Task: estimate the r2SCAN+rVV10 result for the reaction O-Ta(NtBu)(NEt2)2* + H2O → O-Ta(NtBu)(NEt2)(OH)* + HNEt2 (co-reactant's ligand exchange; following O-H* + Ta(NtBu)(NEt2)3 → O-Ta(NtBu)(NEt2)2* + HNEt2; the grafted Ta is bonded to one O and two OH of the surface) on hydroxylated α-Al2O3(0001), with 15.3 bridging OH per nm² (simulation box cross-sectional area: 1.37 nm2) (remark: this method missed its lab check on barriers; a higher saddle may lie on the way; a lower path may exist).
Answer: barrier height ΔE‡ referenced to the adsorbed reactant state 1.36 eV, transition-state energy relative to the separated reactants 0.57 eV and E(TS) − E(adsorbed products) 0.70 eV

Q: What does LC-ωPBE-D3(BJ)/SMD//B3LYP-D4 give for HF2⁻-mediated Si–N bond breaking in the Si(OH)3-NHSiH3 cluster model of silicon nitride in water (explicit solvation by 2 further H2O, 1 mol dm⁻³ etchant, by an associative mechanism) (remark: this method missed its lab check)?
A: The Gibbs free energy change from the separated reactants to the product complex at 25 °C is -20.4 kJ/mol.

Q: What does HSE06 hybrid DFT give for Hf-site Fe in HfSiO4 in #141 (most stable configuration of each charge state) (remark: the supercell may bias an open shell's anisotropy; not checked against measurements)?
A: The ΔE^f (q = -1, EF = Ev, hydrostatic, ΔV/V0 = -1.5%) is -64 meV, the ΔE^f (q = -1, EF = Ev, hydrostatic, ΔV/V0 = +1.5%) is 50 meV, the strain-induced shift in formation energy under -2% in-plane biaxial strain on (001), q = -1, EF = E_VBM is -245 meV, the strain-induced shift in formation energy under +2% in-plane biaxial strain on (001), q = -1, EF = E_VBM is 111 meV, the formation enthalpy change of the defect in charge state -1 with uniaxial loading along [100] to -1% strain, preferred orientation, Fermi energy at the valence-band edge is -52 meV and the formation enthalpy change of the defect in charge state -1 with uniaxial loading along [100] to +1% strain, preferred orientation, Fermi energy at the valence-band edge is 35 meV.

Task: estimate the rev-vdW-DF2//r2SCAN+rVV10 result for the reaction PH3(g) → PH2* + H* (dissociative adsorption) at the two atoms of one dimer (bare C and bare C) on otherwise H-covered diamond(001)-2×1 (1.01 nm² cell) (remark: r2SCAN+rVV10 missed its lab check on barriers; a lower path may exist).
Answer: forward reaction barrier from the adsorbed state 0.28 eV, transition-state energy relative to the separated reactants 0.06 eV, reverse reaction barrier 3.05 eV and overall energy barrier (largest rise from any state to a later one) 0.28 eV

Q: What does r2SCAN molecular dynamics give for one impact of a neutral 75 eV Ar atom on Ru(0001) without adsorbates (θi = 0° from the normal, aim point 0.1 Å off the center of the widest top-layer gap, impact parameter b = 1.46 Å (top Ru) and 1.58 Å (top Ru), T_slab = 0 K, depth = 0 at the topmost host atom, positive downward) (remark: one trajectory, not a mean)?
A: The kinetic energy of the projectile at t = 112.4 fs is 8.84 eV.

Task: estimate the PBEsol on HSE06 geometries result for an Al–N defect pair (Al(La)–N(O)) in hexagonal La2O3 (charge +2, spin 1/2, on the O site with 4 La at a mean 2.39 Å, about C1 symmetry, nucleus: Al with 3 O at 1.78 Å and 1 N at 1.94 Å, part of the defect, 1.94 Å from the atom with the most spin) (remark: the isotropic part lacks core polarization).
Answer: a_iso(²⁷Al) -21.8 MHz and b(²⁷Al) = (A∥ − A_iso)/2 1.47 MHz

Task: estimate the r2SCAN with semicore states result for an O atom (bonded to 3 Ga at 1.86 to 1.93 Å) (the higher in coupling of 2 such) in Ga2O3 (amorphous) (pristine, quenched model 6) (remark: such values missed their lab check; a learned potential made the glass).
Answer: ¹⁷O quadrupole coupling C_Q (eQV_zz/h) 6.61 MHz

Task: estimate the r2SCAN+rVV10//rev-vdW-DF2 result for the reaction Rh(cod)(Cp)* → Rh(cyclo[CCH2CH2CHCHCH2CH2CH])(Cp)* + H* on Rh(100) (cod: 1,5-cyclooctadiene) (remark: the same calculation in rev-vdW-DF2 missed its lab check; only an estimate, as no saddle converged).
Answer: reaction barrier measured from the adsorbed reactant 0.53 eV and transition-state energy relative to the gas-phase reactant -1.88 eV

Task: estimate the rev-vdW-DF2 result for the sublimation 1/2 Al2(C6H15OSi)4H2(s) → AlC12H31O2Si2(g) (C6H15OSi has SMILES CC(C)(C)[Si](C)(C)[O-]) (molecular crystal, space group Pbcn, 4 formula units per primitive cell) (remark: this method missed its lab check on differences between like compounds; this functional's sublimation energies depend on the pseudopotentials).
Answer: static energy of sublimation ΔE_sub, phonons and molecular vibrations excluded 208.4 kJ/mol and sublimation enthalpy at 298 K from the static energy with a −2RT correction 203.4 kJ/mol

Task: estimate the PBEsol on r2SCAN geometries result for vacancy-mediated Ir diffusion in Re in #194 (on the Re sublattice, in a pair with one Re vacancy) (remark: not checked against measurements).
Answer: migration barrier in all three dimensions 2.49 eV, energy of the highest solute–vacancy exchange transition state above the lowest-energy solute–vacancy pair 2.49 eV and Eb(solute–vacancy), with Eb > 0 for attraction 0.05 eV

Task: estimate the PBEsol on r2SCAN geometries result for Ni-site Sb in NiAl in #221 (remark: not checked against measurements; may not be converged with the cell's size).
Answer: heat of solution of antimony (references: bulk Sb and bulk Ni) 3.95 eV

Q: What does DFT-LDA give for cation–anion co-doped tetragonal Hf0.5Zr0.5O2 (P42/nmc) with Y on 6.25% of cation sites and H on 3.12% of anion sites (σ = 0, single SQS configuration, Hf15Zr15Y2O62H2) (remark: not checked against measurements)?
A: The shortest lattice parameter of the pseudocubic cell is 5.027 Å, the second-longest pseudocubic lattice parameter is 5.041 Å and the long-axis lattice parameter of the pseudocubic cell is 5.098 Å.

Q: What does LAK on r2SCAN geometries give for an O atom (bonded to 4 In at 2.06 to 2.58 Å) in amorphous multicomponent oxide with In, Ga and Zn cations in a mole ratio of 10:1:1 (pristine, quenched model 5) (remark: such values missed their lab check; a learned potential made the glass)?
A: The ¹⁷O quadrupole coupling C_Q (eQV_zz/h) is -1.27 MHz.

Task: estimate the r2SCAN+rVV10//rev-vdW-DF2 result for the dissociation of adsorbed Pt(CH2CHCH2)2 into adsorbed Pt(CH2CHCH2)(CH2CHCH) and adsorbed H on the Si-terminated (011) surface of PtSi (b < a < c setting) precovered with 15.8 Si per nm² (slab area 1.58 × 10⁻¹⁴ cm² per cell) (remark: the same calculation in rev-vdW-DF2 missed its lab check on clean surfaces' barriers; the surface itself rearranges; the layer rearranges into a higher form than its reference, and a lower one may exist; the search may have missed a lower arrangement of the layer; it binds differently on the clean surface).
Answer: transition-state energy relative to that on the clean surface, both referenced to the gas phase 1.64 eV

Q: What does r2SCAN+rVV10//rev-vdW-DF2 give for the reaction Cu(hfac)(cod)* → Cu(cyclo[CH2CH2CHCHCH2CHCHCH])(hfac)* + H* on Al-terminated θ-CuAl2(001) precovered with 1.6 CH3CH(CH2)CH3 per nm² (1.83 nm² cell, cod: 1,5-cyclooctadiene, hfac: hexafluoroacetylacetonate) (remark: the same calculation in rev-vdW-DF2 missed its lab check on clean surfaces' barriers; the surface itself rearranges; an adsorbed state may be short-lived; it may split as it lands; the layer has a lower arrangement that the search missed)?
A: The reaction barrier measured from the adsorbed reactant is 1.76 eV.

Task: estimate the r2SCAN meta-GGA result for a Ga atom (bonded to 4 O; 3.99 Å from the defect) at an O vacancy holding one H (charge +1; as H on metal; the missing O was bonded to 1 In, 1 Ga and 1 Zn; nearest metals Zn at 2.0 Å, Ga at 2.0 Å, In at 2.9 Å, Ga at 3.1 Å and Ga at 3.2 Å) in amorphous multicomponent oxide with In, Ga and Zn cations in a mole ratio of 1:2:1 (remark: such values missed their lab check; a learned potential made the glass).
Answer: C_Q(⁷¹Ga) -10.9 MHz and ηQ 0.31

Q: What does ωB97M-V//ωB97X-D3(BJ) give for gaseous TiH3 (name: titanium trihydride)?
A: The EA_ad is 1.21 eV.

Q: What does r2SCAN meta-GGA give for an Ag–N defect pair (Ag(Zn)–N(O)) in wurtzite ZnO in #186 (charge -1, C3v symmetry, local vibrational mode: the only one, 2-fold degenerate)?
A: The proportion of the vibrational mode's kinetic energy localised on the nitrogen of the defect is 0.83, the kinetic energy fraction of the mode localised on the largest contributor of the 3 Zn neighbours at 1.91 Å from the defect N is 0.03, the squared amplitude of the normalized mass-weighted eigenvector on a Zn atom 1.91 Å from the defect N, 2nd largest of 3 such values is 0.03 and the fraction of the mode's kinetic energy on a Zn atom 1.91 Å from the defect's N atom (3rd largest fraction among 3 such atoms) is 0.03.

Task: estimate the HISS result for a Mo vacancy (V_Mo) close to the interface between amorphous SiO2 and the underlying monolayer MoS2 (3.1 Å into the monolayer MoS2 from interface 1, at a site bonded to 6 S, Fermi level at the VBM of monolayer MoS2, against bcc Mo) (remark: one site in one model; a hybrid's energy for a metal is a doubtful reference; not checked against measurements).
Answer: ΔHf (q = +1) 7.87 eV

Q: What does harmonic transition-state theory on rev-vdW-DF2 give for the reaction H2* + F* → HF* + H* on Al-terminated D023-ZrAl3(110) (remark: this method missed its lab check on barriers; no saddle was found on the path)?
A: The log10(kf/s⁻¹) at 200 °C, per site at unit coverages is -5.4, the log10(kf/s⁻¹) at 300 °C, per site at unit coverages is -2.5, the log10(kf/s⁻¹) at 400 °C, per site at unit coverages is -0.5 and the log10 of the backward rate constant in site⁻¹ s⁻¹ at 300 °C and unit coverages is 12.1.

Task: estimate the r2SCAN+rVV10 result for Mn/1H-MoSe2 free-standing monolayer with a four-Se vacancy cluster made of two adjacent empty columns (one Mn atom) (at the saddle point for penetration through the sheet) (remark: the path didn't fully converge).
Answer: sheet distortion energy (E_dist) 1.09 eV

Task: estimate the PBE0-D3(BJ)//ωB97X-D3(BJ) result for the homogeneous gas-phase protolytic reaction between TaClI4 and HCl producing TaCl2I3 and HI (remark: the same calculation in ωB97M-V missed its lab check on activation energies).
Answer: enthalpy of the singlet transition state relative to the separated reactants at 298 K 5.5 kJ/mol

Task: estimate the r2SCAN meta-GGA result for Al-site Na in wurtzite AlN (M_tot = 2 μ_B at q = 0, M_tot = 1 μ_B at q = -1, metastable state at q = -1) (remark: such barriers missed their lab check, and real ones can be far lower).
Answer: activation barrier for capture of a hole at charge -1, Marcus model 0.18 eV

Task: estimate the harmonic transition-state theory on rev-vdW-DF2 result for Si2H6* → SiH3SiH2* + H* on Ni/Si-terminated NiSi(111) with 2.6 preadsorbed PF3 per nm² (slab area 1.16 × 10⁻¹⁴ cm² per cell) (remark: this method missed its lab check on clean surfaces' barriers; the layer rearranges into a higher form than its reference, and a lower one may exist).
Answer: base-10 logarithm of the forward reaction rate constant in s⁻¹ at 200 °C 8.3, base-10 logarithm of the forward reaction rate constant in s⁻¹ at 300 °C 8.9, base-10 logarithm of the forward reaction rate constant in s⁻¹ at 400 °C 9.4 and log10 of the backward rate constant in site⁻¹ s⁻¹ at 300 °C and unit coverages -0.7

Q: What does HSE06 hybrid DFT give for Zn on Ga's site near the interface of Al2O3 on cation-terminated In0.5Ga0.5As(001) (3.4 Å into the In0.5Ga0.5As from interface 1, the upper cation-terminated (001) face of In0.5Ga0.5As against Al2O3) (remark: one site in one model; shallow levels aren't counted)?
A: The charge state stable throughout the band gap of In0.5Ga0.5As is -1 e.

Q: What does PBEsol ΔSCF on r2SCAN+rVV10 geometries give for a Si atom (in SiH3; bonded to 3 H, and to Ge of the surface) of the adsorbed product of the step Ge-H* + SiH3(NiPr2) → Ge-SiH3* + HNiPr2 on Ge(100)-(2×1), with one H on each dimer atom (coverage 0.78 per nm²) (remark: its lab check passed, but had no case like this; the product may have lower forms)?
A: The Si 2p3/2 binding energy (referenced to the vacuum level of the adsorbate-free surface, calibrated to one measured line) is 104.72 eV.

Task: estimate the TASK on r2SCAN geometries result for MgZnO2 (Pmc21) with In on 6.25% of the Zn sites (1.3×10²¹ cm⁻³) (ordered alloy, periodic array of neutral dopants, at the undoped r2SCAN lattice, no spin-orbit coupling) (remark: the same calculation in HSE06 missed its lab check).
Answer: height of the Fermi level above the valence band top 4.354 eV and shift of the absorption edge to higher energy 0.587 eV

Q: What does r2SCAN meta-GGA give for a Zn atom (bonded to 4 O; 3.23 Å from the defect) at an O vacancy (charge +2; the missing O was bonded to 2 Ga and 2 Zn; nearest metals Ga at 2.1 Å, Zn at 2.2 Å, Zn at 2.4 Å, Ga at 2.4 Å and Zn at 3.2 Å) in amorphous multicomponent oxide with In, Ga and Zn cations in a mole ratio of 2:1:3 (remark: not checked against measurements; a learned potential made the glass; without the cell's charged background, about 0.2 eV higher per unit of positive charge; with the core hole its sign may differ)?
A: The Zn 1s binding energy shift in the initial-state approximation, relative to the Zn mean in the pristine film is 0.40 eV and the defect-induced initial-state shift in the Zn 1s binding energy of the same atom is 0.31 eV.

Task: estimate the DD-RSH-CAM result for Sn on Sb's site in Al2SbAs in P-4m2 (an ordered alloy) (remark: not converged with the cell's size; spin-orbit coupling matters here, and is left out; this method missed its lab check).
Answer: (0/+) charge transition level above the VBM 0.15 eV and donor ionization energy (0/+) 1.28 eV

Task: estimate the ωB97M-V/SMD//B3LYP-D4 result for neutral Sc–O bond hydrolysis in Sc(OH)2(H2O)–OSc(OH)2(H2O) (Sc2O3 cluster model) in water (hydrolysis pathway, in pure water, 3 extra water molecules treated explicitly) (remark: this method missed its lab check; the metal has fewer neighbors than in many solids, so may react far more easily than its film; the metal may hold too few waters; ωB97M-V's barriers on metals are below measured ones; forms with a further bridge, which can be much lower, were left out).
Answer: activation free energy at 25 °C (largest rise from the reactants or any earlier minimum) 38.5 kJ/mol and log10 of the per-bond transition state theory rate in s⁻¹ at 25 °C in pure H2O 6.0

Q: What does rev-vdW-DF2 give for the band of the Mo-N stretch of NH2 bonded to Mo (mixed with the motion of the slab's own bonds; one mode per cell) at the reacting site after the step O-MoOCl3* + NH3 → O-MoOCl2(NH2)* + HCl (earlier: MoOCl4 binds at O-H and loses Cl as HCl) on SiO2(101) (α-cristobalite, 4.9 single silanols/nm²) (computational cell 1.6 nm² in area) (remark: the product may have lower forms)?
A: The average bond length for the stretching mode is 1.911 Å.

Q: What does HSE06 hybrid DFT give for vanadium (V, which isn't a vacancy) on Zr's site in monoclinic ZrO2 in P21/c (in its lowest form at each charge) (remark: the supercell may bias an open shell's anisotropy; not checked against measurements)?
A: The lowest diagonal component of the elastic dipole tensor in its principal axes, for charge state -1 and a Fermi level at the valence band edge (positive if it swells the crystal) is -7.3 eV, the intermediate principal value of the force dipole tensor (elastic dipole, positive for dilation of the crystal) in the -1 charge state, EF at the valence band top is -6.8 eV and the largest principal value of the elastic dipole tensor in charge state -1 with the Fermi level at the VBM (positive for lattice expansion) is -1.8 eV.